DFT results

ordered AlSb0.5As0.5 (P-4m2, no. 115), Ti at the Al position (Ti_{Al}), an ordered alloy, with the pure elements as reservoirs
functional: HSE
remark: a hybrid suits this metal reservoir poorly; not checked against measurements
formation energy with Fermi level in mid gap: 0.58 eV
most stable charge with Fermi level in mid gap: 0.00 e
formation energy with Fermi level at valence band top (charge +1): 0.34 eV
formation energy with Fermi level at valence band top (charge 0): 0.58 eV
formation energy with Fermi level at valence band top (charge -1): 1.76 eV

amorphous multicomponent oxide with In, Ga and Zn cations in a mole ratio of 2:1:3, O atom (neighbours Zn at 2.06 Å (which has 4 O), In at 2.20 Å (5 O), In at 2.24 Å (5 O), In at 2.53 Å (6 O), In at 2.54 Å (6 O); 2.89 Å from the defect) at an O vacancy with one H 2.1 Å away (charge 0; as H on metal; the missing O was bonded to 2 In, 1 Ga and 1 Zn; the metals nearest to the vacant site are In at 1.7 Å, In at 1.8 Å, Ga at 2.5 Å, Zn at 2.6 Å and Zn at 3.2 Å)
functional: HSE06 on r²SCAN geometries
remark: a learned potential made the glass; this form is never the stable one in HSE06
net s spin on the atom (in its PAW sphere): 0.004 electrons
net p spin on the atom (in its PAW sphere): 0.053 electrons

Sc-doped Σ3 (111)[1-10] coherent twin grain boundary of fcc Cu, substituting for Cu, 1.51 solute atoms per nm²
functional: PBEsol + Landauer transport
remark: the same calculation in r2SCAN missed its lab check on pure metals' clean boundaries; the solute hardly binds there; the solute's site lies off the boundary plane; may not be converged
specific resistance added to the clean boundary's: 0.124 fΩ m²
specific resistance: 0.151 fΩ m²
mean electron reflection probability: 14.4 %
Landauer conductance per area: 0.9541 ×10¹⁵ S/m²

Cu diffusion along the Σ5 (001) twist GB in fcc Rh
functional: r²SCAN
remark: this method missed its lab check
activation energy including any defect formation (along [310]): 1.80 eV
activation energy including any defect formation (along [-130]): 1.80 eV

Zn-decorated Σ9 [1-10] (221) symmetrical tilt GB in CsCl-type NiAl (Zn on Ni sites), 1.35 solute atoms per nm²
functional: GGA-PBEsol
remark: not checked against measurements; a lower structure may exist
segregation energy from the same sort of site in bulk NiAl (negative if bound) (most stable site): -0.76 eV

oxygen ingress at the (0001) face of ruthenium, the most weakly bound atom of an adsorbed layer of 15.7 O atoms/nm² (9 per cell), with the others left on the surface, from its most stable site on the surface to that up to 2.15 Å deep
functional: RPBE + harmonic transition-state theory on rescaled rev-vdW-DF2 geometries and vibrations
remark: not checked against measurements
log10 of the rate constant in s⁻¹ (200 °C): -37.4
log10 of the rate constant in s⁻¹ (300 °C): -28.6
log10 of the rate constant in s⁻¹ (400 °C): -22.5

SiC (P6_3mc, no. 186), nitrogen on the silicon sublattice at the Si core of a basal 90° Shockley partial, 4H polytype, Burgers vector 1/3⟨1-100⟩, line along ⟨11-20⟩, glide plane (0001), core structure: glide set, with the single-period reconstruction, one defect per 12.3 Å of line
functional: HSE06 on r²SCAN geometries
remark: the same calculation in r2SCAN missed its lab check in Si; the clean core has a lower form, which was corrected for
binding energy to the dislocation (positive if they attract, Fermi level 0.76 eV above the valence band): 2.73 eV
binding energy to the dislocation (positive if they attract, Fermi level 2.61 eV above the valence band): 3.73 eV

InGaZnO4 (amorphous), O atom (bonded to 2 In and 1 Ga; 3.67 Å from the defect) at interstitial H (charge -1; as a hydroxyl; nearest metals Ga at 2.6 Å, Ga at 2.7 Å, In at 2.9 Å, Ga at 3.0 Å and Ga at 3.4 Å)
functional: HSE06 on r²SCAN geometries
remark: such values missed their lab check; a learned potential made the glass; metals trap two of the electrons, and in HSE06 such forms are almost never as stable as charge +1; includes a lasting rearrangement of the glass
quadrupole coupling C_Q of ¹⁷O: 5.34 MHz

(101)-oriented alpha-cristobalite SiO2 with 4.9 Q3 Si-OH surface sites per nm², band of the torsion of OH bonded to Si (mixed with the bend of OH bonded to Hf; the lower in wavenumber of 2 such; one mode per cell) at the reacting site after the step Hf-O-H* + InMe3 → Hf-O-InMe2* + CH4 (earlier: HfCl4 binds at O-H and loses Cl as HCl, then H2O replaces the grafted group's Cl with OH, releasing HCl (three times)), 1.6 nm² cell
functional: r²SCAN+rVV10
remark: such values missed their lab check in r2SCAN+rVV10; the product may have lower forms
harmonic wavenumber: 788 cm-1

Si-terminated (021) surface of C49-TiSi2 containing one Ir-on-Ti point defect at a depth of 1.0 Å, axes a < c < b
functional: BEEF-vdW on rescaled rev-vdW-DF2 geometries
remark: the same calculation in rev-vdW-DF2 missed its lab check on pure metals; the real surface would probably be partly covered by its own adatoms
substitution energy (Ir taken from solid Ir, Ti returned to solid Ti): 0.43 eV
segregation energy (from the like site 4.5 Å deep, negative if this site is favored): -1.70 eV

non-crystalline SiO2 layer over a non-crystalline InGaZnO4 underlayer, In atom (bonded to 3 O at 2.03 to 2.18 Å and 1 In at 2.75 Å; 2.9 Å from the defect's centre; 1.1 Å into the amorphous InGaZnO4 from the interface) at an O vacancy with added H (charge +1; 1.3 Å into the amorphous SiO2 from the interface) in a stack
functional: PBEsol ΔSCF on HSE06 geometries
remark: atoms' shifts narrowly missed their lab check; one small model of the interface; includes a wider rearrangement of the stack; atoms move off their sites; the passivant doesn't stay bonded at the defect; a lower structure may be missing
core-level In 3d binding-energy shift (relative to the mean line inside the amorphous InGaZnO4 without the defect): 0.67 eV
initial-state part of the In 3d shift (relative to the mean line inside the amorphous InGaZnO4 without the defect): 0.97 eV
final-state (screening) part of the In 3d shift (relative to the mean line inside the amorphous InGaZnO4 without the defect): -0.30 eV

wurtzite BeO, B at the O position (B_{O}), charge -3, no free-carrier scattering, 1e20 defects/cm³, averaged over directions
functional: PBEsol (partly with r²SCAN force constants) + T-matrix and Boltzmann transport
remark: the same calculation in r2SCAN missed its lab check on dopants that give free carriers; the defect's scattering is probably a little low
reduction of the lattice thermal conductivity at 300 K: 61 %
added thermal resistivity at 300 K: 4.2 m K/kW